DFT results

With r2SCAN, we obtain for the Ca-Mg-Ni compound CaMg2Ni2 (I4/mmm) an absolute value of eQV_zz/h at the magnesium nucleus of 0.383 MHz, a frequency of the uppermost Mg NQR line of 0.115 MHz, a principal EFG component V_zz at the Ni site of 2.44 ×10²¹ V/m², a Ni-site field-gradient asymmetry parameter of 0.00, an absolute value of eQV_zz/h at the nickel nucleus of 9.55 MHz and a frequency of the uppermost Ni NQR line of 4.78 MHz.
Calculations on CoPtTe4 (P2/m) with r2SCAN+rVV10 yield a resistivity–mean free path product along the worst axis of 38.1 ×10⁻¹⁶ Ω m².
Calculations on the tantalum gold nitride Ta3AuN (Cmcm) with r2SCAN yield an imaginary part of the interband dielectric function at 0.5 eV of 51, an imaginary part of the interband dielectric function at 0.75 eV of 43, an imaginary part of the interband dielectric function at 1 eV of 40, an imaginary part of the interband dielectric function at 1.25 eV of 36, an imaginary part of the interband dielectric function at 1.5 eV of 29 and an imaginary part of the interband dielectric function at 2 eV of 22.
With r2SCAN, we obtain for CuO2F (Pmn21) a m_h* along b of 2.0 m₀, a hole effective mass along the a axis of 2.2 m₀ and a hole effective mass along [001] of 8.6 m₀.
Calculations on NaCd4As3 (R-3m) with r2SCAN yield a shear modulus of elasticity of 21.0 GPa, a modulus of elasticity in tension of 53.7 GPa, a Poisson's ratio (μ) of 0.28, a density of 5.90 g/cm³, a bulk modulus (K) of 38.1 GPa and an elastic anisotropy index Aᵁ of 0.50.
With r2SCAN, we obtain for the lithium vanadium fluoride LiVF6 (C2/m) a shortest V–F bond length of 1.78 angstrom and a shortest Li–F bond length of 2.00 angstrom.
With r2SCAN shifted to the HSE06 gap, we obtain for Ba2CaCu2HgO6 (P4/mmm) a n_∞ of 2.35, an electronic dielectric constant of 5.51, an index of refraction at 589 nm of 2.90, a Δn (long-wavelength limit) of 0.274, a birefringence Δn at 589 nm of 0.895 and a direct absorption onset at α = 1 μm⁻¹ of 2.40 eV.
With r2SCAN+rVV10, we obtain for the mercury tantalum fluoride Hg2TaF6 (Cmmm) a DOS at the Fermi level of 0.045 per eV per atom.